1. monoclinic HfO2 (P21/c), Si on Hf's site next to Sn on Hf's site, charge -1, spin 1/2, about C1 symmetry, nucleus: O with 2 Hf at 2.01 to 2.11 Å and 1 Sn at 2.07 Å, 2.07 Å from the atom with the most spin: HSE06 (remark: this charge is never the stable one) smallest-magnitude principal value of the ¹⁷O hyperfine tensor -44.5 MHz, intermediate-magnitude principal value of the ¹⁷O hyperfine tensor -44.6 MHz, largest-magnitude principal value of the ¹⁷O hyperfine tensor -74.2 MHz, core-polarization contribution to the ¹⁷O isotropic hyperfine coupling constant 7.41 MHz
2. zircon-type hafnium silicate, Al incorporated on the Si sublattice complexed with a Si-on-Hf antisite defect, charge -2, spin 1/2, about C1 symmetry, nucleus: O with 1 Si at 1.59 Å and 1 Hf at 2.07 Å, 2.75 Å from the atom with the most spin: HSE06 smallest-magnitude principal value of the ¹⁷O hyperfine tensor -48.6 MHz, intermediate-magnitude principal value of the ¹⁷O hyperfine tensor -48.8 MHz, largest-magnitude principal value of the ¹⁷O hyperfine tensor -62.0 MHz, core-polarization contribution to the ¹⁷O isotropic hyperfine coupling constant 2.63 MHz
3. alpha-Al2O3 (R-3c), Ca on Al's site next to a vacancy of O, charge 0, spin 1/2, about C1 symmetry, nucleus: O with 4 Al at 1.87 to 1.98 Å, 3.28 Å from the atom with the most spin: HSE06 smallest-magnitude principal value of the ¹⁷O hyperfine tensor -31.7 MHz, intermediate-magnitude principal value of the ¹⁷O hyperfine tensor -31.8 MHz, largest-magnitude principal value of the ¹⁷O hyperfine tensor -50.8 MHz, core-polarization contribution to the ¹⁷O isotropic hyperfine coupling constant 4.42 MHz
4. cubic Y2O3 (Ia-3), Ca on Y's site next to Zr on Y's site, charge -1, spin 1/2, on the Y site with 6 O at a mean 2.28 Å and the Y site with 6 O at a mean 2.28 Å, about C1 symmetry, nucleus: O with 1 Zr at 2.15 Å and 3 Y at 2.25 to 2.32 Å, 2.15 Å from the atom with the most spin: HSE06 smallest-magnitude principal value of the ¹⁷O hyperfine tensor -6.03 MHz, intermediate-magnitude principal value of the ¹⁷O hyperfine tensor -6.43 MHz, largest-magnitude principal value of the ¹⁷O hyperfine tensor -19.8 MHz, core-polarization contribution to the ¹⁷O isotropic hyperfine coupling constant 2.53 MHz
5. magnesium oxide (Fm3̄m), Sc incorporated on the Mg sublattice complexed with interstitial H, charge +1, spin 1/2, about C3v symmetry, nucleus: O with 1 H at 1.98 Å, 5 Mg at 2.08 to 2.23 Å and 1 Sc at 2.13 Å, 1.98 Å from the atom with the most spin, mean of 3 alike: HSE06 (remark: this charge is never the stable one) smallest-magnitude principal value of the ¹⁷O hyperfine tensor -39.2 MHz, intermediate-magnitude principal value of the ¹⁷O hyperfine tensor -39.4 MHz, largest-magnitude principal value of the ¹⁷O hyperfine tensor -89.4 MHz, core-polarization contribution to the ¹⁷O isotropic hyperfine coupling constant 13.3 MHz
6. HfZrO4 (Pc), C on O's site next to W on Hf's site, polar orthorhombic phase, Hf and Zr in alternate (001) planes, charge -1, spin 1/2, on the O site with 1 Hf and 2 Zr at a mean 2.11 Å, about C1 symmetry, nucleus: O with 1 Hf at 2.04 Å, 1 W at 2.09 Å and 1 Zr at 2.11 Å, 2.09 Å from the atom with the most spin: HSE06 smallest-magnitude principal value of the ¹⁷O hyperfine tensor 2.58 MHz, intermediate-magnitude principal value of the ¹⁷O hyperfine tensor 5.09 MHz, largest-magnitude principal value of the ¹⁷O hyperfine tensor -11.9 MHz, core-polarization contribution to the ¹⁷O isotropic hyperfine coupling constant 3.10 MHz
7. baddeleyite (zirconia), Ga incorporated on the Zr sublattice complexed with N incorporated on the O sublattice, charge +3, spin 1/2, on the O site with 3 Zr at a mean 2.09 Å, about C1 symmetry, nucleus: O with 1 N at 1.29 Å and 2 Zr at 2.18 to 2.43 Å, 1.29 Å from the atom with the most spin: HSE06 smallest-magnitude principal value of the ¹⁷O hyperfine tensor 18.2 MHz, intermediate-magnitude principal value of the ¹⁷O hyperfine tensor 20.3 MHz, largest-magnitude principal value of the ¹⁷O hyperfine tensor -111 MHz, core-polarization contribution to the ¹⁷O isotropic hyperfine coupling constant 34.7 MHz
8. quartz (silica) (P3₂21), Ge incorporated on the Si sublattice complexed with S incorporated on the O sublattice, charge +1, spin 1/2, about C1 symmetry, nucleus: O with 2 Si at 1.62 to 1.63 Å, 3.04 Å from the atom with the most spin: HSE06 smallest-magnitude principal value of the ¹⁷O hyperfine tensor -7.74 MHz, intermediate-magnitude principal value of the ¹⁷O hyperfine tensor -7.78 MHz, largest-magnitude principal value of the ¹⁷O hyperfine tensor -21.5 MHz, core-polarization contribution to the ¹⁷O isotropic hyperfine coupling constant 3.45 MHz
9. monoclinic gallium oxide, Mg incorporated on the Ga sublattice complexed with Sn incorporated on the Ga sublattice, charge +1, spin 1/2, on the Ga site with 6 O at a mean 2.00 Å and the Ga site with 6 O at a mean 2.00 Å, about C1 symmetry, nucleus: O with 3 Ga at 1.84 to 1.96 Å, 3.03 Å from the atom with the most spin: HSE06 smallest-magnitude principal value of the ¹⁷O hyperfine tensor -0.01 MHz, intermediate-magnitude principal value of the ¹⁷O hyperfine tensor 0.10 MHz, largest-magnitude principal value of the ¹⁷O hyperfine tensor -12.6 MHz, core-polarization contribution to the ¹⁷O isotropic hyperfine coupling constant 3.32 MHz
10. antiferrodistortive strontium titanate, Rh incorporated on the Ti sublattice, charge +1, spin 1, about C1 symmetry, nucleus: O with 1 Ti at 1.92 Å, 1 Rh at 1.99 Å and 2 Sr at 2.71 Å, 1.99 Å from the atom with the most spin: HSE06 (remark: some of the distortion may be the host's own) smallest-magnitude principal value of the ¹⁷O hyperfine tensor 1.89 MHz, intermediate-magnitude principal value of the ¹⁷O hyperfine tensor 2.88 MHz, largest-magnitude principal value of the ¹⁷O hyperfine tensor -5.08 MHz, core-polarization contribution to the ¹⁷O isotropic hyperfine coupling constant 1.04 MHz
11. InGaZnO4 (P2/m), W on In's site, Ga and Zn ordered in rows, charge +1, spin 1, on the In site with 6 O at a mean 2.19 Å, about C2h symmetry, nucleus: O with 1 Ga at 1.99 Å, 1 W at 2.12 Å and 2 In at 2.24 Å, 2.12 Å from the atom with the most spin, mean of 2 alike: HSE06 (remark: sensitive to the k-mesh) smallest-magnitude principal value of the ¹⁷O hyperfine tensor -1.02 MHz, intermediate-magnitude principal value of the ¹⁷O hyperfine tensor -1.55 MHz, largest-magnitude principal value of the ¹⁷O hyperfine tensor 3.91 MHz, core-polarization contribution to the ¹⁷O isotropic hyperfine coupling constant -0.02 MHz